Calculated properties

transition-state theory on rev-vdW-DF2//r2SCAN+rVV10 run on a-Si3N4 with 4.3 NH2/nm² and 4.3 NH/nm², reaction N-H* + HfCpCl3 → N-Hf(C5H5)Cl2* + HCl (HfCpCl3 = trichloro(cyclopentadienyl)hafnium) at a full inhibitor layer of acetylacetone (enol) (bound by Hacac + NH2* → C5H7O2* + NH3; 3.4 per nm²), less one molecule per cell,, 1.16 nm² cell, gas at 10 Pa (remark: not checked against measurements; from a constrained structure, not a true saddle; its edge-sharing tetrahedra may be unusually reactive; one patch of a glass that a learned potential made; the slab has a lower form; with estimated vibrations) finished: E_a(from adsorbed state, 250 °C) in the Arrhenius rate law = 2.31 eV, log k (base 10, k in s⁻¹) for the surface reaction from the adsorbed state at 250 °C = -9.1, log10 of the reaction probability per surface collision at 250 °C = -21.2
transition-state theory on optB88-vdW//r2SCAN+rVV10 run on amorphous HfO2 with 6.7 OH per nm², reaction O-H* + MoCl5 → O-MoCl4* + HCl, 1.19 nm² cell, gas at 10 Pa (remark: r2SCAN+rVV10 missed its lab check on sticking probabilities; includes a rearrangement of the surface; one patch of a glass that a learned potential made; the saddle may be that of another motion; with estimated vibrations) finished: E_a(from adsorbed state, 250 °C) in the Arrhenius rate law = 0.77 eV, log k (base 10, k in s⁻¹) for the surface reaction from the adsorbed state at 250 °C = 4.6
transition-state theory on r2SCAN+rVV10 run on amorphous Al2O3 surface with an OH density of 7.2 nm⁻², reaction O-H* + MoO2Cl2 → O-MoO2Cl* + HCl at a full inhibitor layer of acetic acid (bound by AcOH + OH* → C2H3O2* + H2O; 5.4 per nm²), less one molecule per cell,, 1.11 nm² cell, gas at 10 Pa (remark: not checked against measurements; one patch of a glass that a learned potential made; the reference layer relaxed to a lower form; the slab has a lower form; with estimated vibrations) finished: E_a(from adsorbed state, 400 °C) in the Arrhenius rate law = 1.46 eV, log10(A / s⁻¹) for the reaction from the adsorbed state at 400 °C = 13.2, log k (base 10, k in s⁻¹) for the surface reaction from the adsorbed state at 400 °C = 2.3, decadic logarithm of the reverse reaction rate constant, k in s⁻¹, at 400 °C = 8.8, k_B T² d ln k_des/dT for the gaseous product at 400 °C = 0.50 eV, log10 A (s⁻¹) for desorption of the gaseous product at 400 °C = 15.6
transition-state theory on r2SCAN+rVV10 run on amorphous SiO2 surface with an OH density of 4.1 nm⁻², reaction O-H* + Ta(NMe2)5 → O-Ta(NMe2)4* + HNMe2 (Ta(NMe2)5 = pentakis(dimethylamido)tantalum) at a full inhibitor layer of bis(dimethylamino)dimethylsilane (bound by SiMe2(NMe2)2 + H* → SiC4H12N* + C2H7N; 2.1 per nm²), 1.45 nm² cell, gas at 10 Pa (remark: not checked against measurements; an unconfirmed saddle; one patch of a glass that a learned potential made; the slab has a lower form; with estimated vibrations) finished: E_a(from adsorbed state, 250 °C) in the Arrhenius rate law = 1.23 eV, log10(A / s⁻¹) for the reaction from the adsorbed state at 250 °C = 9.9, log k (base 10, k in s⁻¹) for the surface reaction from the adsorbed state at 250 °C = -2.0, decadic logarithm of the reverse reaction rate constant, k in s⁻¹, at 250 °C = 9.3, log10 of the reaction probability per surface collision at 250 °C = -14.8
transition-state theory on optB88-vdW//r2SCAN+rVV10 run on bare Ru(0001) surface, reaction HfCp2Cl2 → C10H9Cl2Hf* + H* (by C-H scission; HfCp2Cl2 = dichlorobis(cyclopentadienyl)hafnium) at a full inhibitor layer of aniline (bound by aniline → C6H6N* + ½ H2; 1.9 per nm²), 1.57 nm² cell, gas at 10 Pa (remark: not checked against measurements; with estimated vibrations) finished: E_a(from adsorbed state, 250 °C) in the Arrhenius rate law = 0.63 eV, log k (base 10, k in s⁻¹) for the surface reaction from the adsorbed state at 250 °C = 7.0, decadic logarithm of the reverse reaction rate constant, k in s⁻¹, at 250 °C = 8.9, log10 of the reaction probability per surface collision at 250 °C = -0.7
transition-state theory on r2SCAN+rVV10 run on bare W(110) surface, reaction [C2H3O2]* + HfCp2Cl2 → Cl* + [C2H3O2]Hf(C5H5)2Cl* (HfCp2Cl2 = dichlorobis(cyclopentadienyl)hafnium) at a full inhibitor layer of acetic acid (bound by AcOH → C2H3O2* + ½ H2; 7.4 per nm²), less one molecule per cell,, 1.48 nm² cell, gas at 10 Pa (remark: not checked against measurements; a structure isn't fully relaxed; an upper limit; from a constrained structure, not a true saddle; the true top may be higher; with estimated vibrations) finished: E_a(from adsorbed state, 250 °C) in the Arrhenius rate law = 2.04 eV, log10(A / s⁻¹) for the reaction from the adsorbed state at 250 °C = 12.0, log k (base 10, k in s⁻¹) for the surface reaction from the adsorbed state at 250 °C = -7.7, log10 of the reaction probability per surface collision at 250 °C = -22.2
transition-state theory on optB88-vdW//r2SCAN+rVV10 run on clean (100)-oriented TiN surface, reaction Ru(EtCp)2 → C14H17Ru* + H* (by C-H scission, on the surface's metal atoms; Ru(EtCp)2 = bis(ethylcyclopentadienyl)ruthenium) at a full inhibitor layer of isopropanol (bound by iPrOH → C3H7O* + ½ H2; 5.0 per nm²), less one molecule per cell,, 1.78 nm² cell, gas at 10 Pa (remark: not checked against measurements; with estimated vibrations) finished: E_a(from adsorbed state, 250 °C) in the Arrhenius rate law = 2.07 eV, log k (base 10, k in s⁻¹) for the surface reaction from the adsorbed state at 250 °C = -6.4, decadic logarithm of the reverse reaction rate constant, k in s⁻¹, at 250 °C = 4.3, log10 of the reaction probability per surface collision at 250 °C = -16.3